DFT results

| Formula | Method | Remark | Hopping rate per path for step descent at 25 °C [s⁻¹] | Hopping rate per path for step descent at 100 °C [s⁻¹] | Hopping rate per path for step descent at 250 °C [s⁻¹] | Hopping rate per path for step descent at 400 °C [s⁻¹] |
|---|---|---|---|---|---|---|
| a single Bi adatom at a close-packed step of Nb(110) | transition-state theory on RPBE with PBEsol's prefactor | the same calculation in r2SCAN+rVV10 missed its lab check on barriers; the slab's magnetism may be an artefact | 0.0060 | 4.6 | 9100 | 610000 |